{"formula": "fluorinated α-Al2O3(0001), with 15.3 F per nm²", "case": "reaction Al* + F* + HNMe2(g) → Al(NMe2)* + HF(g) at a top Al atom (originally bonded to 3 O and 3 F), 1.37 nm² cell", "xc": "rev-vdW-DF2//r2SCAN+rVV10", "remark": "not checked against measurements", "ligand uptake energy (negative = exothermic) [eV]": 1.97}
{"formula": "(0001) facet of LaF3", "case": "reaction La* + CO(g) → La(CO)* at a top La atom (originally bonded to 9 F), A = 1.33 nm² per surface cell", "xc": "HSE06-D3(BJ)//r2SCAN+rVV10", "remark": "not checked against measurements", "ligand uptake energy (negative = exothermic) [eV]": -0.35}
{"formula": "(10-14) facet of CoCl2", "case": "reaction Co* + PEt3(g) → Co(PEt3)* at a top Co atom (originally bonded to 5 Cl), A = 1.49 nm² per surface cell", "xc": "HSE06-D3(BJ)//r2SCAN+rVV10", "remark": "not checked against measurements; another spin state is close in energy", "ligand uptake energy (negative = exothermic) [eV]": -1.63}
{"formula": "AlF3/α-AlF3(01-12) with one AlF3 unit added", "case": "reaction Al(hfac)2* + F* + Hhfac(g) → Al(hfac)3* + HF(g) at the added Al atom (originally bonded to 5 F), A = 1.92 nm² per surface cell", "xc": "ωB97M-V//r2SCAN+rVV10", "remark": "not checked against measurements; a state may be metastable; crowded by its periodic images", "ligand uptake energy (negative = exothermic) [eV]": -0.09}
{"formula": "(-111) crystal plane of beta-phase ZrF4, as a surface", "case": "reaction Zr* + F* + SiCl4(g) → ZrCl* + SiFCl3(g) at a top Zr atom (originally bonded to 6 F), A = 1.80 nm² per surface cell", "xc": "rev-vdW-DF2//r2SCAN+rVV10", "remark": "not checked against measurements", "ligand uptake energy (negative = exothermic) [eV]": -0.19}
{"formula": "Co(0001) with a single adatom", "case": "reaction Co* + Htfac(g) → Co(tfac)* + 0.5 H2(g) (tfac = trifluoroacetylacetonate) at the added Co atom (originally bonded to 3 Co), A = 1.31 nm² per surface cell", "xc": "RPBE//r2SCAN+rVV10", "remark": "not checked against measurements", "ligand uptake energy (negative = exothermic) [eV]": 0.87}
{"formula": "a-HfF4", "case": "reaction HfBr* + F* + HBr(g) → HfBr2* + HF(g) at a top Hf atom (originally bonded to 6 F), A = 1.39 nm² per surface cell", "xc": "r2SCAN+rVV10", "remark": "not checked against measurements; one site of one small amorphous model", "ligand uptake energy (negative = exothermic) [eV]": 0.27}
{"formula": "HfO2(-111) (monoclinic, fluorinated surface, 18.3 F/nm²)", "case": "reaction Hf(OCH3)2* + F* + Si(CH3)3(OCH3)(g) → Hf(OCH3)3* + SiF(CH3)3(g) at a top Hf atom (originally bonded to already come out onto the surface, 6.3 Å from its site, and has 6 F), reconstructed surface, 1.31 nm² cell", "xc": "rev-vdW-DF2//r2SCAN+rVV10", "remark": "not checked against measurements; includes a rearrangement of the surface; the surface has many rebuilt forms, and lower ones may exist; the surface is metastable, as it has a lower form", "ligand uptake energy (negative = exothermic) [eV]": -0.32}
{"formula": "(010) facet of YF3", "case": "reaction Y(CH3)2* + F* + Al(CH3)3(g) → Y(CH3)3* + AlF(CH3)2(g) at a top Y atom (originally bonded to 8 F), A = 1.66 nm² per surface cell", "xc": "ωB97M-V//r2SCAN+rVV10", "remark": "not checked against measurements", "ligand uptake energy (negative = exothermic) [eV]": 1.70}
{"formula": "ZrO2(-111) (monoclinic, fluorinated surface, 18.0 F/nm²)", "case": "reaction Zr* + TMEDA(g) → Zr(TMEDA)* (TMEDA = tetramethylethylenediamine) at a top Zr atom (originally bonded to already come out onto the surface, 6.4 Å from its site, and has 6 F), reconstructed surface, 1.33 nm² cell", "xc": "rev-vdW-DF2//r2SCAN+rVV10", "remark": "not checked against measurements; the surface has many rebuilt forms, and lower ones may exist; the surface is metastable, as it has a lower form", "ligand uptake energy (negative = exothermic) [eV]": -2.17}
{"formula": "InF3(01-12)", "case": "reaction In(hfac)* + F* + Hhfac(g) → In(hfac)2* + HF(g) at a top In atom (originally bonded to 6 F), 1.17 nm² cell", "xc": "ωB97M-V//r2SCAN+rVV10", "remark": "not checked against measurements; a state may be metastable; crowded by its periodic images", "ligand uptake energy (negative = exothermic) [eV]": 0.37}
{"formula": "GaF3(01-12) with one added GaF3 unit", "case": "reaction Ga(hfac)* + F* + Hhfac(g) → Ga(hfac)2* + HF(g) at the added Ga atom (originally bonded to 6 F), 2.01 nm² cell", "xc": "HSE06-D3(BJ)//r2SCAN+rVV10", "remark": "not checked against measurements", "ligand uptake energy (negative = exothermic) [eV]": -0.62}
{"formula": "clean Sc2O3(111) slab with the bixbyite structure", "case": "reaction Sc(HCOO)2* + HCOOH(g) → Sc(HCOO)3* + H* (on O) at a top Sc atom (originally bonded to 5 O), A = 1.67 nm² per surface cell", "xc": "HSE06-D3(BJ)//r2SCAN+rVV10", "remark": "not checked against measurements; a state may be metastable; the last uptake includes an O atom's return to its site", "ligand uptake energy (negative = exothermic) [eV]": -1.82}
{"formula": "bare amorphous HfO2", "case": "reaction Hf* + Htfac(g) → Hf(tfac)* + H* (on O) (tfac = trifluoroacetylacetonate) at a top Hf atom (originally bonded to 5 O), 1.19 nm² cell", "xc": "rev-vdW-DF2//r2SCAN+rVV10", "remark": "not checked against measurements; one patch of a glass that a learned potential made", "ligand uptake energy (negative = exothermic) [eV]": -2.83}
{"formula": "MgCl2(10-14)", "case": "reaction Mg* + Cl* + Hhfac(g) → Mg(hfac)* + HCl(g) at a top Mg atom (originally bonded to 5 Cl), 1.56 nm² cell", "xc": "r2SCAN+rVV10", "remark": "not checked against measurements", "ligand uptake energy (negative = exothermic) [eV]": 0.01}
{"formula": "fluorinated w-ZnO(10-10) (11.9 F/nm²)", "case": "reaction Zn(NMe2)* + F* + Ga(NMe2)3(g) → Zn(NMe2)2* + GaF(NMe2)2(g) at a top Zn atom (originally bonded to 4 F and 1 O), A = 1.34 nm² per surface cell", "xc": "r2SCAN+rVV10", "remark": "not checked against measurements; the last uptake includes an O atom's return to its site; the surface is metastable, as it has a lower form", "ligand uptake energy (negative = exothermic) [eV]": -0.27}